Simulation summary

At the SCAN level, Al2B3N5 (space group I-4m2, #119) shows a computed max. energy gap near EF of 3.044 eV and a computed HOMO-LUMO gap of 3.044 eV.

At the DFT (PBEsol) level, Ta3Nb3W4Mo4 (space group Cmmm, #65) shows an atomic volume of 16.3 Å3/atom.

According to DFT-LDA, the (110) surface of ZrCuGa (space group F-43m, #216) (6.3 Å thick layer) has a D(E) averaged from about 0.2 eV below to about 0.2 eV above EF of 0.849 states/eV per atom.

According to hybrid DFT (HSE06), the (010) surface of ScVO4 (space group P2/c) (15.6 Å film) has an ionization potential (IP) of 8.57 eV.

According to PET-MAD-S 1.6 (machine-learned potential), Y6Ru5Ag (space group Immm, #71) (remark: without LO-TO splitting) has a maximum zone-center phonon frequency (no LO-TO splitting) of 204 cm^-1.

At the DFT (PBEsol) level, the (001) surface of PtPd8Sn2 (space group Immm) (11.8 Å film) shows an E_surf of 1.59 J m-2.

According to MS-PBEl, CoGe2 (space group I4/mcm, #140) (remark: doubtful: it includes the strain energy of another functional's geometry) has a formation energy from the elements of -0.17 eV atom⁻¹.

At the DFT (PBEsol) level, P_O (4-fold site) in T′-phase La2CuO4 (site fraction 1/20) shows a substitution energy E_sub of 6.28 eV.

At the DFT (PBEsol) level, the (100) surface of BaSn2Ge2 (space group I4/mmm, #139) (9.8 Å thick layer) shows a WF of 3.53 eV.

At the DFT-LDA level, HfZr5AlAs2 (space group Amm2, #38) (remark: doubtful: it includes the strain energy of another functional's geometry) shows a formation energy from the elements of -0.73 eV atom⁻¹.

According to hybrid DFT (HSE06), a neutral As vacancy in NiZnAs (space group F-43m) (24-atom cell, from the pure elements) (remark: doubtful: it includes the strain energy of another functional's geometry) has a formation enthalpy of 2.50 eV.

According to MACE-MPA-0 (machine-learned potential), a sheet of ZrVTe4 (space group P2/m, #10) (1L) (remark: doubtful: it includes the strain energy of another functional's geometry) has a formation energy from the elements of -0.59 eV atom⁻¹.

At the PET-OMat-S (machine-learned potential) level, Sn2Si3Ge2C (space group Pm, #6) shows a G_VRH of 36.48 GPa, a polycrystalline Young's modulus (Hill) of 92.97 GPa, a highest Γ-point phonon frequency of the simulation cell of 629.0 cm^-1, a mixing energy relative to Sn2Ge5C and Sn2Si5C in the Pm structure of -15.72 meV per atom, a ν (Hill average) of 0.274 and a Vickers hardness HV from an empirical formula of 5.509 GPa.

According to hybrid DFT (HSE06), Pt4Cu2InGa (space group I4/mmm, #139) has a D(E) averaged from about 0.4 eV below to about 0.4 eV above EF of 0.193 states/eV per atom.

According to DFT (PBEsol), Ga_Ge in BaPd3Ge (space group Imma, #74) (site fraction 1/6) has a substitution energy E_sub of 0.06 eV.

According to mBEEF, the (001) surface of HfSn2GeO8 (space group Immm, #71) (10.0 Å thick layer) has an ionization potential (IP) of 7.38 eV.

At the hybrid DFT (HSE06) level, the (110) surface of CaY2Se4 (space group Imma, #74) (11.6 Å thick layer) shows an E_surf of 0.39 J m-2.

According to DFT (PBEsol), Ta3GaN (space group Cmcm, #63) has a D(E) averaged from about 0.4 eV below to about 0.4 eV above EF of 0.414 states/eV per atom, a G_VRH of 106.4 GPa, a polycrystalline Young's modulus (Hill) of 278.8 GPa, a ν (Hill average) of 0.310, a polycrystalline P-wave velocity of 5.114 km/s and a polycrystalline shear wave velocity of 2.683 km/s.

At the DFT (PBEsol) level, the (100) surface of CoNi4 (space group C2/m, #12) (10.6 Å thick layer) shows a net magnetization of 0.86 μ_B/atom.

According to DFT-LDA, La3Cu2Zn7 (space group C2/m, #12) (remark: doubtful: it includes the strain energy of another functional's geometry) has a formation energy from the elements of -0.26 eV atom⁻¹.

At the TM level, the (001) surface of FeCo2Al8 (space group Immm) (15.9 Å film) (remark: not the ground state) shows a computed band gap of 0.00 eV.

According to DFT (r2SCAN), the (100) surface of ThOsSi3 (space group I4mm, #107) (6.3 Å thick layer) has an E_surf of 1.60 J m-2.

At the DFT-LDA level, the (11-20) surface of GaB2P2Sb (space group P3m1, #156) (7.2 Å thick layer) shows an E_vac − E_CBM of 4.84 eV.

According to DFT-LDA, Al_Hg in Hg2Zn5Se7 (space group Imm2, #44) (site fraction 1/4) has a computed HOMO-LUMO gap of 0.000 eV.

At the hybrid DFT (HSE06) level, Ge_In (next to 3 As and 1 P) in In2Ga3P2As3 (space group Cm, #8) (site fraction 1/6) (remark: doubtful: it includes the strain energy of another functional's geometry) shows a substitution energy E_sub of 1.25 eV.

At the r2SCAN+rVV10 level, Ba substituting for Sr (site 3 of 3) in SrSiO3 (space group P-1) (1 in 6) shows a substitution energy E_sub of -0.06 eV.

At the SevenNet-0 (machine-learned potential) level, Ba2Mg5Ag5 (space group Pmmm, #47) shows an atomic volume of 25.1 Å3/atom.

According to hybrid DFT (HSE06), the (100) surface of RbLi2F3 (space group Immm, #71) (9.6 Å thick layer) has an E_surf of 0.38 J m-2.

According to HSE12, 1T-HfTe2 (space group P-3m1) (remark: doubtful: the average over energy may be far from the value at the Fermi level itself, and can even change the other way) has a D(E) averaged from about 0.4 eV below to about 0.4 eV above EF of 0.086 states/eV per atom.

According to PBE0-1/3, In5GaP4Sb2 (space group Pm, #6) has a computed max. energy gap near EF of 1.377 eV and a computed HOMO-LUMO gap of 1.377 eV.

At the PET-MAD-S 1.6 (machine-learned potential) level, In substituting for Ga (site 2 of 5) in Ba2CuGa7 (space group Cmm2) (1 in 21) shows a substitution energy E_sub of 0.16 eV.

At the HISS level, the (010) surface of CaScNi2Al4 (space group Amm2) (4.0 Å film) (remark: doubtful: it includes the strain energy of another functional's geometry) shows an E_surf of 1.56 J m-2.